Calculated properties

In experiments on Bi2Se2Te (R-3m), the formation enthalpy is -128 kJ/mol. At the r2SCAN+D4 level, skippenite (Bi2Se2Te) (space group No. 166) shows a formation energy per atom of -0.3 eV/atom. Measurements on PbSe (Fm-3m) find a formation enthalpy of -100.3 kJ/mol (single crystal, from cell data at 490-600 K, recalculated to 298.15 K, electrochemical cell). According to optB86b-vdW, lead selenide (space group No. 63) has a formation energy per atom of -0.5 eV/atom. At the DFT (r2SCAN) level, MoN8Ti7 (space group No. 71) shows a formation energy per atom of -1.7 eV/atom. According to r2SCANh, Ag8Cu8Al15SbS32 (space group P-4) has a formation energy per atom of -0.9 eV/atom. Experimentally, TmI3 (β) has a formation enthalpy of -137.8 kcal/mol (298 K). At the r2SCAN+rVV10 level, thulium(III) iodide (space group No. 63) shows a formation energy per atom of -1.5 eV/atom. At the DFT (r2SCAN) level, Sc3MgSb3Te (space group P4/mmm) shows a formation energy per atom of -1.1 eV/atom. According to r2SCAN+rVV10, BBe6N4O4P (space group No. 111) has a formation energy per atom of -2.1 eV/atom. According to DFT (r2SCAN), Ba2RuO3 (space group Immm) has a formation energy per atom of -2.2 eV/atom. At the DFT (r2SCAN) level, La2MgSe3Te (space group No. 62) shows a formation energy per atom of -1.9 eV/atom. According to DFT (r2SCAN), FeH2Hf2 (space group No. 139) has a formation energy per atom of -0.4 eV/atom. At the hybrid DFT (HSE06) level, aluminum antimonate (space group No. 109) shows a formation energy per atom of -2.1 eV/atom. According to hybrid DFT (HSE06), Ba3Sr9Bi4Br12 (space group C2) has a formation energy per atom of -1.9 eV/atom.